DFT results

[HSE06 on r²SCAN geometries] non-crystalline In–Ga–Zn oxide with [In]:[Ga]:[Zn] = 4:1:1, O atom (bonded to 1 In and 3 Zn; 2.61 Å from the defect) at an O vacancy (charge 0; the missing O was bonded to 1 In, 1 Ga and 2 Zn; nearest metals Ga at 1.6 Å, In at 1.7 Å, Zn at 2.4 Å, Zn at 2.5 Å and Zn at 3.5 Å) (remark: such values missed their lab check; a learned potential made the glass): ¹⁷O quadrupolar coupling constant C_Q = -1.64 MHz
[HSE06-D3(BJ)//r²SCAN+rVV10] α-cristobalite SiO2(101) surface with 4.9 single silanols/nm², etch step (*O)GeF3 + H2O(g) → *OH + GeF3(OH)(g) (H2O breaking the last Ge-O back bond; once the site has reacted with 2 HF; Ge in place of the reacting Si atom; the site also has a dative bond to *OH), 1.63 nm² cell: calculated electronic gap of the starting thin slab model, counting surface states = 6.71 eV, highest occupied level of the slab relative to the vacuum level before reaction = -8.94 eV, pre-reaction lowest unoccupied energy level of the slab with respect to vacuum = -2.24 eV, calculated Eg (thin slab with surface states, after the step, any gaseous product desorbed) = 7.60 eV, highest occupied eigenvalue of the reacted slab, referenced to the vacuum level, with no gas-phase products present = -9.07 eV, lowest unoccupied orbital energy ε_LUMO of the slab relative to E_vac (post-step, any volatile product removed) = -1.47 eV
[transition-state theory on optB88-vdW//r²SCAN+rVV10] clean Cu(111) surface, reaction Mo(MeCp)(CO)2(NO) → O* + C8H7MoNO2* (Mo(MeCp)(CO)2(NO) = dicarbonyl(methylcyclopentadienyl)(nitrosyl)molybdenum), 0.88 nm² cell, gas at 10 Pa (remark: r2SCAN+rVV10 missed its lab check on sticking probabilities; with estimated vibrations): common logarithm of the net per-site reaction rate in s⁻¹ at 150 °C, competition from other reactions ignored = -1.7, common logarithm of the net per-site reaction rate in s⁻¹ at 250 °C, competition from other reactions ignored = -1.8, common logarithm of the net per-site reaction rate in s⁻¹ at 350 °C, competition from other reactions ignored = -1.9, common logarithm of the net per-site reaction rate in s⁻¹ at 450 °C, competition from other reactions ignored = -3.1
[transition-state theory on HSE06-D3(BJ)//r²SCAN+rVV10] Cl-covered Si(110), reaction SiCl2(g) + Cl* → SiCl3* (insertion in a surface bond) at a surface Si atom, 1.25 nm² cell (remark: not checked against measurements; includes the strain of a crowded layer): decadic logarithm of the rate per available site in 1/s, from the gas phase over the barrier, at 1 Torr and 400 °C = -5.9, decadic logarithm of the rate per available site in 1/s, from the gas phase over the barrier, at 1 Torr and 600 °C = -4.3, decadic logarithm of the rate per available site in 1/s, from the gas phase over the barrier, at 1 Torr and 800 °C = -3.2, decadic logarithm of the rate per available site in 1/s, from the gas phase over the barrier, at 1 Torr and 1000 °C = -2.5, base-10 logarithm of the rate constant (s⁻¹) at 400 °C, with the adsorbed state as the initial state = 1.9, base-10 logarithm of the rate constant (s⁻¹) at 600 °C, with the adsorbed state as the initial state = 4.0
[CCSD(T)//ωB97X-D3(BJ)] gas-phase dissociative electron attachment e⁻ + TaEt → Ta⁻ + C2H5 (remark: not checked against measurements; an atom's spin-orbit lowering may be too small): minimum energy thermochemically required for the reaction at 0 K = 2.30 eV
[DFT-r2SCAN] Pca21-phase Hf0.5Zr0.5O2 with lanthanum on 6.25% of its cation sites, 1.56% of its O sites vacant to compensate and a further 3.12% vacant without compensation, stress-free, one quasi-random Hf15Zr15La2O61 cell (remark: not checked against measurements): B_VRH = 193 GPa, Hill shear modulus, GH = 98 GPa
[DFT-r2SCAN] non-crystalline In–Ga–Zn oxide with [In]:[Ga]:[Zn] = 1:1:4, In atom (bonded to 5 O; 3.78 Å from the defect) at an O vacancy (charge 0; the missing O was bonded to 1 In, 1 Ga and 1 Zn; nearest metals In at 1.9 Å, Zn at 2.0 Å, Ga at 2.0 Å, Zn at 3.2 Å and Zn at 3.3 Å) (remark: such values missed their lab check, which had only other elements; a learned potential made the glass; it may ionize in a larger cell): QCC C_Q for In-115 = 324 MHz, asymmetry ηQ of the quadrupole coupling tensor = 0.35
[LAK on r²SCAN geometries] amorphous Ga-Zn mixed oxide with a molar Ga-to-Zn ratio of 1:5, Zn atom (neighbours O at 1.91, 1.96, 2.01 and 2.17 Å; nearest metal Zn at 2.94 Å; 3.06 Å from the defect) at interstitial H (charge 0; as H on metal; nearest metals Zn at 1.7 Å, Zn at 1.8 Å, Zn at 3.1 Å, Zn at 3.3 Å and Ga at 3.3 Å) (remark: a learned potential made the glass; the structure isn't a minimum in HSE06; this form is never the stable one in HSE06): atomic s spin population ρs in the PAW sphere = -0.001 electrons, spin-up minus spin-down p occupancy of the atom's PAW sphere = -0.002 electrons, d contribution to the atomic spin moment inside the PAW sphere = 0.005 electrons